When an ordered monolayer of the alkyne C12H5F17 (R-C≡CH → RCC* + ½ H2, R = 1H,1H,2H,2H-perfluorodecyl) on bare Ni(111) surface (2.4 × 10¹⁴ molecules/cm², 1 per cell) is calculated with r2SCAN+rVV10 on rev-vdW-DF2 geometries (remark: not checked against measurements; uncertain by about 0.2 μB), the spin moment of the ferromagnetic slab after coating minus that before is -1.2 μB per molecule.
We ran PBEsol on HSE06 geometries on a W-for-Al substitution in aluminium nitride (charge +2, spin 1/2, about Cs symmetry, nucleus: W with 4 N at 1.90 to 1.96 Å, part of the defect and with the most spin) (remark: transition-metal guests' couplings missed their lab check; the orbital term is left out, and may be large; the isotropic part lacks core polarization) and found that its b(¹⁸³W) (hyperfine tensor with A∥ = a + 2b) is 26.7 MHz.
We ran r2SCAN+rVV10 on an N atom (bonded to 2 H and C, and to Si of the surface; donating an H bond to O) of intact adsorbed (3-aminopropyl)triethoxysilane on amorphous SiO2 with 4.1 F atoms/nm² (surface concentration Γ = 0.69 nm⁻²) (remark: one small patch, and a learned potential made the glass; the surface is metastable, as it has a lower form) and found that its smallest bonded N–H distance is 1.02 Å, its maximum bond distance r_max(N–H) is 1.03 Å, its N–C bond length is 1.50 Å, its N–Si(surf) bond length is 2.01 Å, its H···acceptor distance of the hydrogen bond donated to O is 1.91 Å and its vertical position with respect to the top non-H surface atom prior to adsorption is -1.3 Å.
When Si dangling bond back-bonded to two Si and one O near the Al2O3/Si(001) interface (0.6 Å into the Si from interface 1, the upper (001) face of Si against Al2O3, total charge -1, reaction: Si-H + H in a bond of the channel → bare Si + H2) is calculated with r2SCAN + transition-state theory with a kT/h prefactor (remark: one path at one site in one model; the bonds that change differ from those named; the same calculation in HSE06 missed its lab check), the order of magnitude, log10(k/s⁻¹), of the forward rate with zero-point vibrational energy correction at 125 °C is 1.7, the order of magnitude, log10(k/s⁻¹), of the forward rate with zero-point vibrational energy correction at 400 °C is 6.5, the log10 k_−1 (k_−1 in s⁻¹, reverse step, ZPE-corrected) at 125 °C is 1.0 and the log10 k_−1 (k_−1 in s⁻¹, reverse step, ZPE-corrected) at 400 °C is 6.1.
We ran r2SCAN+rVV10 on an SnS-type monolayer of Ge2SSe (Ge and S above, Ge and Se below) (displacement rotated to the zigzag direction, cell fixed to the polar phase) (remark: not checked against measurements; the gap closes away from the polar form, so it's sensitive to the k-mesh) and found that its total energy with respect to the polar structure is 725.94 meV per 4-atom cell.
When an O atom (neighbours Ga at 1.91 Å (which has 5 O), In at 2.07 Å (5 O), In at 2.15 Å (7 O)) in amorphous indium-gallium oxide (1:2 In:Ga) (quenched structure 3, no defects, broadening of 1 eV, energy axis shifted so the ZnO peak matches experiment) is calculated with r2SCAN with half a core hole (remark: not checked against measurements; a learned potential made the glass), the O K-edge σ_abs at peak 1 of 3 is 0.92 Mb, the absolute height of the 2nd of 3 peaks in the oxygen K-edge absorption spectrum is 0.85 Mb and the O K-edge XANES intensity at the top of peak 3 of 3 (as a cross section) is 0.87 Mb.
We ran ωB97M-V/C-PCM//B3LYP-D4 on aqueous-phase scission of the gallium–antimony bond in GaCl2(H2O)-SbH2 (a molecular model for GaSb) by H3PO4 (3 additional explicit water molecules, 1 M etchant, pathway in which the metal first binds the incoming group) (remark: this method missed its lab check; the change with temperature is unreliable; the metal has fewer neighbors than in many solids, so may react far more easily than its film; the metal may hold too few waters; ωB97M-V's barriers on metals are below measured ones) and found that its base-10 logarithm of the per-bond Eyring rate in s⁻¹ at 80 °C and an etchant concentration of 1 mol L⁻¹ is -2.6 and its base-10 logarithm of the per-bond Eyring rate in s⁻¹ at 160 °C and an etchant concentration of 1 mol L⁻¹ is -0.8.
When a defect pair of a Mg-for-Si substitution and a Si antisite on the C site in 4H-carborundum (on the quasi-cubic site of C and the quasi-cubic site of Si, net spin 1 μB at charge -1 and 0 μB at charge -2) is calculated with DD-r2SCAN (remark: the pair isn't bound at some charges), the charge-state transition level (-/2-) referenced to the VBM is 2.55 eV and the charge-state transition level (-/2-) under the CBM is 0.95 eV.
We ran rev-vdW-DF2 on the surface reaction HCOOH(ads) → HCOO(ads) + H(ads) on Ru(10-15) precovered with 1.8 ethylcyclopentadienyl groups per nm² (slab area 1.69 × 10⁻¹⁴ cm² per cell) (remark: this method missed its lab check on clean surfaces' barriers; an adsorbed state may be short-lived) and found that its energy barrier for the surface reaction from the adsorbed initial state is 0.47 eV.
We ran RPBE on r2SCAN geometries on Ge on Si's site in Ni2Si [Pnma] (rich limits set by the pure elements or spontaneous vacancies, ignoring other compounds) (remark: not checked against measurements) and found that its heat of solution of bulk germanium at the Ni-rich limit is -0.76 eV and its heat of solution of bulk germanium at the Si-rich limit is 0.78 eV.
When a defect pair of a F-for-O substitution and a Si-for-Hf substitution in monoclinic hafnium dioxide (charge 0, spin 1/2, on the O site with 3 Hf at a mean 2.08 Å, about C1 symmetry, nucleus: Si with 3 O at 1.68 to 1.72 Å, part of the defect and with the most spin) is calculated with DFT-HSE06 (remark: the isotropic part lacks core polarization), the isotropic ²⁹Si hyperfine parameter A_iso is -1899 MHz and the anisotropic ²⁹Si hyperfine constant b (A∥ = a + 2b) is -57.2 MHz.
We ran DFT-PBEsol on the band of the Mo-O stretch of O bonded to Mo and Ti (the higher in wavenumber of 2 such; one mode per cell) at the reacting site after the step MoO2Cl2 → MoO2Cl* + Cl* on bare TiN(100) (computational cell 1.2 nm² in area) (remark: not checked against measurements; the product may have lower forms) and found that its IR intensity per cell from the dynamic dipole normal to the surface is 13 km/mol.
We ran PBEsol on HSE06 geometries on a defect pair of a Ga-for-Ti substitution and a Ga-for-Ti substitution in rutile titania [P42/mnm] (spin-1/2 center with charge -1 and roughly C2 symmetry) (remark: this charge is never the stable one) and found that its total spin population on the Ga atoms is -0.01 electrons, its total spin population on the O atoms is 1.09 electrons and its total spin population on the Ti atoms is -0.09 electrons.
When V_O near the interface of amorphous Al2O3 deposited on monolayer MoS2 (in a-Al2O3, 2.8 Å from interface 2, site bonded to 3 Al, EF at the monolayer MoS2 VBM, referenced to molecular O2) is calculated with HSE06+D3(BJ) (remark: one site in one model; includes a wider rearrangement of the stack; not checked against measurements), the formation energy (q = +1) is 3.95 eV and the formation energy (q = 0) is 6.43 eV.
When an In atom (bonded to 6 O at 2.10 to 2.30 Å) in amorphous In-Ga-Zn-O (In:Ga:Zn = 2:3:1) (melt-quench model no. 8, without defects) is calculated with HSE06 on r2SCAN geometries (remark: such values missed their lab check, which had only other elements; a learned potential made the glass), the C_Q(¹¹⁵In) is -153 MHz.
When the reaction H2S(g) → S(surface) + H2(g) on bare buckled-dimer Si(100), p(2×2) cell, following sulfur adsorption to 10.2 × 10¹⁴ cm⁻² (periodic surface cell, 1.18 nm² in area) is calculated with HSE06//r2SCAN+rVV10 (remark: r2SCAN+rVV10 missed its lab check on metals; a rebuilt layer, which a real surface needn't reach), the mean energy of reaction for building up this coverage from zero is -1.18 eV.
We ran B2GP-PLYP-D3(BJ)//ωB97X-D3(BJ) on the gas-phase ion-pair formation e⁻ + CoH(cod) → CoH⁻ + cod⁺ + e⁻ (cod: 1,5-cyclooctadiene) (remark: not checked against measurements; a ground state's spin is unsure; spin-contaminated; an electronic state is unsure) and found that its 0 K thermochemical limit for the reaction is 9.50 eV.
We ran rev-vdW-DF2 on the hexagonal MoSi2(10-11) surface (Si-terminated) containing one W-on-Mo point defect at a depth of 2.4 Å and found that its shortest W–Mo distance is 3.10 Å.
When the reaction Te-O + H2O → Te-OH + H-O of one molecule with one Te-O bond in amorphous TeO2 (at one 2.13 Å bond picked as typical, with the attacked Te bonded to 4 O, and the leaving O to 2 Te at an angle of 132° to the bond, in the product) is calculated with r2SCAN+rVV10 (remark: a learned potential made the glass; other bonds change too), the Te(attacked)–O(leaving) distance is 3.00 Å, the Te···O separation of the attacked centre and the guest molecule's O is 2.05 Å, the distance d(O–H) between the molecule's O and the H being transferred is 3.49 Å and the r(leaving O···transferred H) is 1.03 Å.
We ran DFT-HSE06 on the W interstitial in Ge4Se3S [P-1] (ordered alloy) (remark: a lower state may be missing; a charge may not be stable; this method missed its lab check on levels) and found that its zero-phonon line (ZPL) for electron capture at q = +1 is 0.76 eV.
When Si randomly substituted for Al in nickel monoaluminide [Pm-3m] (6.1 defects per 100 lattice sites, i.e. 12% of the Al sublattice) is calculated with r2SCAN on PBEsol geometries, the N(EF) is 0.36 states/(eV atom).
When gaseous tBuCl (name: tert-butyl chloride) is calculated with binary-encounter-Bethe (BEB) theory on G0W0 levels//ωB97X-D3(BJ) (remark: not checked against measurements), the electron impact energy at maximum σ_ion is 72 eV.
We ran PBEsol on r2SCAN geometries on one excess Rh atom in hydrogenated a-SiCN at 21 at.% H (total cell charge 0, mean over cells of the lowest-energy site) (remark: not checked against measurements; the glass is a bond-switching model; the guest binds to a flaw of the glass in some cells; the glass settled further in some cells) and found that its dissolution energy relative to bulk Rh is 0.53 eV and its incorporation energy relative to an isolated Rh atom is -6.14 eV.
When an O atom (bonded to 1 In, 1 Ga and 1 Zn; 2.59 Å from the defect) at interstitial H (charge -1; as a hydroxyl; nearest metals Ga at 2.4 Å, In at 2.8 Å, Zn at 2.9 Å, Zn at 3.0 Å and Ga at 3.6 Å) in amorphous In-Ga-Zn oxide (In:Ga:Zn = 3:2:1) is calculated with HSE06 on r2SCAN geometries (remark: such values missed their lab check; a learned potential made the glass; it may ionize in a larger cell; metals trap two of the electrons, and in HSE06 such forms are almost never as stable as charge +1; includes a lasting rearrangement of the glass), the C_Q (e²qQ/h) of ¹⁷O is 4.77 MHz.